ZnTe(001)/ScSi interface / r²SCAN / interface energy -0.421 J/m²
CdS(0001)/Pd2Si interface / r²SCAN / interface energy 1.02 J/m²